DFT results

We ran BEEF-vdW on trigonal Ba3ScFe2O9 (space group No. 164) and found that its magnetic moment per atom is 0.46 Bohr magnetons per atom.

We ran LDA on hexagonal Mn2Ge (space group No. 194) and found that its magnetic moment per atom is 1.02 Bohr magnetons per atom.

When tetragonal Co2Pd2Cu (space group No. 107) is calculated with HISS, the magnetic moment per atom is 0.85 Bohr magnetons per atom.

When tetragonal Co7Ru (space group No. 139) is calculated with GGA-PBEsol (remark: doubtful: it relaxed to a cell whose proportions differ from the given one's by over 8%), the magnetic moment per atom is 1.64 Bohr magnetons per atom.

We ran r²SCAN on monoclinic TiVO4 (space group No. 12) and found that its magnetic moment per atom is 0.17 Bohr magnetons per atom.

When tetragonal Co2PtPd (space group No. 123) (+1% uniaxial strain parallel to [001]) is calculated with LDA, the magnetic moment per atom is 1.08 Bohr magnetons per atom.

When tetragonal Ag2VCl5Br (space group No. 107) is calculated with r²SCAN, the magnetic moment per atom is 0.14 Bohr magnetons per atom.

We ran r²SCAN on CsEuTe2 (space group P63/mmc) (+2.4% uniaxial strain along [0001]) and found that its magnetic moment per atom is 1.51 Bohr magnetons per atom.